{"formula": "α-cristobalite SiO2(101) slab terminated by 4.9 single Si–OH groups per nm² of surface", "case": "etch step (*O)2SiCl2 + HCl(g) → (*O)SiCl3 + *OH (HCl breaking the Si-O back bond; once the site has reacted with 1 HCl), simulation box with 1.63 nm² in-plane area", "xc": "transition-state theory on r²SCAN+rVV10", "remark": "this method missed its lab check on barriers", "log10 of the rate of crossing the barrier in s⁻¹ (from the gas at 1 Torr, per free site, 25 °C)": -22.0, "log10 of the rate of crossing the barrier in s⁻¹ (from the gas at 1 Torr, per free site, 250 °C)": -11.7, "log10 of the rate of crossing the barrier in s⁻¹ (from the gas at 1 Torr, per free site, 600 °C)": -6.2, "log10 of the rate constant of crossing the barrier in s⁻¹ (from the adsorbed state, 25 °C)": -18.8, "log10 of the rate constant of crossing the barrier in s⁻¹ (from the adsorbed state, 250 °C)": -5.6, "log10 of the rate constant of crossing the barrier in s⁻¹ (from the adsorbed state, 600 °C)": 1.4}
{"formula": "β-Si3N4(0001) with 6.0 NH2 and 6.0 NH per nm²", "case": "reaction B-N-H* + SiH2Cl2 → B-N-SiH2Cl* + HCl (next cycle's ligand exchange; following N-H* + BCl3 → N-BCl2* + HCl and then N-BCl2* + NH3 → N-BCl(NH2)* + HCl and then N-BCl(NH2)* + NH3 → N-B(NH2)2* + HCl; the grafted B is bonded to one NH of the surface), 1.50 nm² cell", "xc": "transition-state theory on r²SCAN+rVV10", "remark": "this method missed its lab check on barriers; the products lie above the transition state", "log10 of the rate of crossing the barrier in s⁻¹ (from the gas at 1 Torr, per free site, 100 °C)": 2.5, "log10 of the rate of crossing the barrier in s⁻¹ (from the gas at 1 Torr, per free site, 200 °C)": 2.1, "log10 of the rate of crossing the barrier in s⁻¹ (from the gas at 1 Torr, per free site, 300 °C)": 1.9, "log10 of the rate of crossing the barrier in s⁻¹ (from the gas at 1 Torr, per free site, 400 °C)": 1.8, "log10 of the rate constant of crossing the barrier in s⁻¹ (from the adsorbed state, 100 °C)": 6.4, "log10 of the rate constant of crossing the barrier in s⁻¹ (from the adsorbed state, 200 °C)": 7.8}
{"formula": "hydroxylated anatase TiO2(001), with 4.7 terminal OH per nm²", "case": "reaction O-H* + Si2Cl6 → O-Si(SiCl3)Cl2* + HCl (first ligand exchange; SiCl3 = trichlorosilyl), 1.28 nm² cell", "xc": "transition-state theory on r²SCAN+rVV10", "remark": "this method missed its lab check on barriers; other bonds change too; the saddle may be that of another motion", "log10 of the rate of crossing the barrier in s⁻¹ (from the gas at 1 Torr, per free site, 100 °C)": 0.6, "log10 of the rate of crossing the barrier in s⁻¹ (from the gas at 1 Torr, per free site, 200 °C)": 0.4, "log10 of the rate of crossing the barrier in s⁻¹ (from the gas at 1 Torr, per free site, 300 °C)": 0.3, "log10 of the rate of crossing the barrier in s⁻¹ (from the gas at 1 Torr, per free site, 400 °C)": 0.2, "log10 of the rate constant of crossing the barrier in s⁻¹ (from an intermediate, 100 °C)": 5.7, "log10 of the rate constant of crossing the barrier in s⁻¹ (from an intermediate, 200 °C)": 7.3}
{"formula": "bare Ge(111), with adatoms and rest atoms (2×2)", "case": "etch step COF2(g) → COF (on 1 Ge) + F (on 1 Ge) (COF2 breaking its C-F bond), 1.66 nm² cell", "xc": "transition-state theory on rev-vdW-DF2//r²SCAN+rVV10", "remark": "not checked against measurements; other bonds change too", "log10 of the rate of crossing the barrier in s⁻¹ (from the gas at 1 Torr, per free site, 25 °C)": 1.7, "log10 of the rate of crossing the barrier in s⁻¹ (from the gas at 1 Torr, per free site, 250 °C)": 1.5, "log10 of the rate of crossing the barrier in s⁻¹ (from the gas at 1 Torr, per free site, 600 °C)": 1.7}
{"formula": "H-covered AlN(0001)", "case": "reaction InCH3(g) + H* → InH(CH3)* (insertion in a surface bond) at a surface Al atom, H on three top atoms in four, 1.00 nm² cell", "xc": "transition-state theory on RPBE//r²SCAN+rVV10", "remark": "not checked against measurements; a lower path may exist", "log10 of the rate of crossing the barrier in s⁻¹ (from the gas at 1 Torr, per free site, 1350 °C)": 2.6, "log10 of the rate of crossing the barrier in s⁻¹ (from the gas at 1 Torr, per free site, 1600 °C)": 2.6, "log10 of the rate constant of crossing the barrier in s⁻¹ (from the adsorbed state, 1100 °C)": 7.0, "log10 of the rate constant of crossing the barrier in s⁻¹ (from the adsorbed state, 1350 °C)": 7.9, "log10 of the rate constant of crossing the barrier in s⁻¹ (from the adsorbed state, 1600 °C)": 8.6}
{"formula": "(0001) LaF3", "case": "ligand transfer F* + NbCl5 → Cl* + NbFCl4, which hands Cl to a top La atom (originally bonded to 9 F), periodic surface cell, 1.33 nm² in area", "xc": "transition-state theory on rev-vdW-DF2//r²SCAN+rVV10", "remark": "r2SCAN+rVV10 missed its lab check on barriers; a higher saddle may lie on the way; a lower path may exist; the products lie above the transition state", "log10 of the rate of crossing the barrier in s⁻¹ (from the gas at 1 Torr, per free site, 350 °C)": 2.4, "log10 of the rate constant of crossing the barrier in s⁻¹ (from the adsorbed state, 150 °C)": 0.5, "log10 of the rate constant of crossing the barrier in s⁻¹ (from the adsorbed state, 250 °C)": 2.6, "log10 of the rate constant of crossing the barrier in s⁻¹ (from the adsorbed state, 350 °C)": 4.1}
{"formula": "chlorine-covered germanium (001) 2×1 surface", "case": "reaction P(SiH3)3(g) + Cl* → P(SiH3)2* + SiH3Cl(g) (exchange with a surface group; the two bonds swap partners) at a surface Sn atom next to Ge, slab model with a 2.56 nm² lateral cell", "xc": "transition-state theory on rev-vdW-DF2//r²SCAN+rVV10", "remark": "not checked against measurements", "log10 of the rate of crossing the barrier in s⁻¹ (from the gas at 1 Torr, per free site, 300 °C)": -3.5, "log10 of the rate of crossing the barrier in s⁻¹ (from the gas at 1 Torr, per free site, 400 °C)": -3.1, "log10 of the rate of crossing the barrier in s⁻¹ (from the gas at 1 Torr, per free site, 500 °C)": -2.8, "log10 of the rate constant of crossing the barrier in s⁻¹ (from the adsorbed state, 300 °C)": 5.8, "log10 of the rate constant of crossing the barrier in s⁻¹ (from the adsorbed state, 400 °C)": 6.8, "log10 of the rate constant of crossing the barrier in s⁻¹ (from the adsorbed state, 500 °C)": 7.5}
{"formula": "H-saturated Si(100)-2×1 (two H per dimer, one on each Si)", "case": "reaction Si-H* + SiH3Me → Si-SiH2Me* + H2 (ligand exchange on a hydrogen-ended surface), simulation box cross-sectional area: 1.18 nm2", "xc": "transition-state theory on HSE06-D3(BJ)//r²SCAN+rVV10", "remark": "not checked against measurements; a lower path may exist", "log10 of the rate of crossing the barrier in s⁻¹ (from the gas at 1 Torr, per free site, 100 °C)": -25.5, "log10 of the rate of crossing the barrier in s⁻¹ (from the gas at 1 Torr, per free site, 200 °C)": -19.7, "log10 of the rate of crossing the barrier in s⁻¹ (from the gas at 1 Torr, per free site, 300 °C)": -15.8, "log10 of the rate of crossing the barrier in s⁻¹ (from the gas at 1 Torr, per free site, 400 °C)": -13.1, "log10 of the rate constant of crossing the barrier in s⁻¹ (from the adsorbed state, 100 °C)": -19.9, "log10 of the rate constant of crossing the barrier in s⁻¹ (from the adsorbed state, 200 °C)": -13.3}
{"formula": "hydroxylated bixbyite In2O3(111), with 3.4 bridging OH per nm²", "case": "reaction OH* + NH3 → NH2* + H2O (surface group's replacement), 1.78 nm² cell", "xc": "transition-state theory on ωB97M-V//r²SCAN+rVV10", "remark": "not checked against measurements; the barrier may be largely the molecule's release from another site; the products lie above the transition state", "log10 of the rate of crossing the barrier in s⁻¹ (from the gas at 1 Torr, per free site, 200 °C)": 1.6, "log10 of the rate of crossing the barrier in s⁻¹ (from the gas at 1 Torr, per free site, 300 °C)": 1.7, "log10 of the rate of crossing the barrier in s⁻¹ (from the gas at 1 Torr, per free site, 400 °C)": 1.7, "log10 of the rate constant of crossing the barrier in s⁻¹ (from the adsorbed state, 100 °C)": -0.8, "log10 of the rate constant of crossing the barrier in s⁻¹ (from the adsorbed state, 200 °C)": 2.1, "log10 of the rate constant of crossing the barrier in s⁻¹ (from the adsorbed state, 300 °C)": 4.0}
{"formula": "clean rutile GeO2(110) surface", "case": "etch step Cl2(g) → Cl (on 1 Ge) + Cl (on 1 O) (Cl2 breaking its Cl-Cl bond), simulation box with 1.07 nm² in-plane area", "xc": "transition-state theory on r²SCAN+rVV10", "remark": "not checked against measurements; sensitive to the slab's thickness", "log10 of the rate of crossing the barrier in s⁻¹ (from the gas at 1 Torr, per free site, 25 °C)": -1.8, "log10 of the rate of crossing the barrier in s⁻¹ (from the gas at 1 Torr, per free site, 250 °C)": -0.4, "log10 of the rate of crossing the barrier in s⁻¹ (from the gas at 1 Torr, per free site, 600 °C)": 0.5, "log10 of the rate constant of crossing the barrier in s⁻¹ (from the adsorbed state, 25 °C)": -1.2, "log10 of the rate constant of crossing the barrier in s⁻¹ (from the adsorbed state, 250 °C)": 4.2, "log10 of the rate constant of crossing the barrier in s⁻¹ (from the adsorbed state, 600 °C)": 7.1}
{"formula": "H-covered C(110) diamond", "case": "reaction H(g) + H* → H2(g) (abstraction by a radical) at a surface C atom, slab model with a 1.07 nm² lateral cell", "xc": "transition-state theory on HSE06-D3(BJ)//r²SCAN+rVV10", "remark": "r2SCAN+rVV10 missed its lab check on barriers", "log10 of the rate of crossing the barrier in s⁻¹ (from the gas at 1 Torr, per free site, 700 °C)": 5.2, "log10 of the rate of crossing the barrier in s⁻¹ (from the gas at 1 Torr, per free site, 900 °C)": 5.2, "log10 of the rate of crossing the barrier in s⁻¹ (from the gas at 1 Torr, per free site, 1100 °C)": 5.3}
{"formula": "GaN(10-10), with one NH2 on each top Ga and one H on each top N", "case": "reaction N-Ga(NMe2)2* + NH3 → N-Ga(NH2)(NMe2)* + HNMe2 (co-reactant's ligand exchange; following N-H* + Ga(NMe2)3 → N-Ga(NMe2)2* + HNMe2; the grafted Ga is bonded to one NH and one NH2 of the surface), 0.99 nm² cell", "xc": "transition-state theory on rev-vdW-DF2//r²SCAN+rVV10", "remark": "r2SCAN+rVV10 missed its lab check on barriers; a higher saddle may lie on the way; the products lie above the transition state", "log10 of the rate of crossing the barrier in s⁻¹ (from the gas at 1 Torr, per free site, 100 °C)": 0.8, "log10 of the rate of crossing the barrier in s⁻¹ (from the gas at 1 Torr, per free site, 200 °C)": 1.1, "log10 of the rate of crossing the barrier in s⁻¹ (from the gas at 1 Torr, per free site, 300 °C)": 1.3, "log10 of the rate of crossing the barrier in s⁻¹ (from the gas at 1 Torr, per free site, 400 °C)": 1.4, "log10 of the rate constant of crossing the barrier in s⁻¹ (from the adsorbed state, 100 °C)": 3.5, "log10 of the rate constant of crossing the barrier in s⁻¹ (from the adsorbed state, 200 °C)": 5.3}
{"formula": "Si0.5Ge0.5(100), with OH on each dimer's Si and H on its Ge, on alternate sides of the row", "case": "reaction O-H* + WF6 → O-WF5* + HF (first ligand exchange), 1.22 nm² cell", "xc": "transition-state theory on HSE06-D3(BJ)//r²SCAN+rVV10 with a ωB97M-V cluster correction", "remark": "r2SCAN+rVV10 missed its lab check on barriers; one random arrangement of the alloy", "log10 of the rate of crossing the barrier in s⁻¹ (from the gas at 1 Torr, per free site, 100 °C)": -0.8, "log10 of the rate of crossing the barrier in s⁻¹ (from the gas at 1 Torr, per free site, 200 °C)": -0.5, "log10 of the rate of crossing the barrier in s⁻¹ (from the gas at 1 Torr, per free site, 300 °C)": -0.3, "log10 of the rate of crossing the barrier in s⁻¹ (from the gas at 1 Torr, per free site, 400 °C)": -0.1, "log10 of the rate constant of crossing the barrier in s⁻¹ (from the adsorbed state, 100 °C)": 4.2, "log10 of the rate constant of crossing the barrier in s⁻¹ (from the adsorbed state, 200 °C)": 6.1}
{"formula": "amorphous HfF4", "case": "ligand transfer F* + TiCl4 → Cl* + TiFCl3, which hands Cl to a top Hf atom (originally bonded to 6 F), periodic surface cell, 1.39 nm² in area", "xc": "transition-state theory on RPBE//r²SCAN+rVV10", "remark": "r2SCAN+rVV10 missed its lab check on barriers; a higher saddle may lie on the way; a lower path may exist; one site of one small amorphous model; the products lie above the transition state", "log10 of the rate of crossing the barrier in s⁻¹ (from the gas at 1 Torr, per free site, 250 °C)": -4.6, "log10 of the rate of crossing the barrier in s⁻¹ (from the gas at 1 Torr, per free site, 350 °C)": -3.9}